Computed values

- stack of pseudomorphic Si0.75Ge0.25 on Si(001), the stack's interface 1: DFT (r2SCAN) (remark: not checked against measurements) conduction band offset (CBM of Si less that of Si0.75Ge0.25) -0.05 eV